Calculated properties

Within r²SCAN, a neutral In vacancy in Ni2In3 (P-3m1) (site 2d at 1/3 2/3 0.65, In-rich) (remark: ends as Ni on In's site beside a vacancy of Ni) is found to have an E_f of 1.66 eV.

TaVPd₆ intermetallic (P4/mmm) was studied in r2SCAN+SOC, where its orbital moment per V atom (M ∥ c) equals 0.023 Bohr magnetons and its μ_orb of V (spins ∥ a) equals 0.006 Bohr magnetons.

FeI₂ (iron iodide) (C2/m) was studied in HSE, where its theoretical single-layer band gap equals 2.98 eV.

Within r²SCAN, a random alloy of Gd0.125Y0.875AlO3 (Pnma) is found to have an enthalpy of mixing of 0.7 meV atom⁻¹ and a net spin moment ms of 0.00 Bohr magnetons per atom.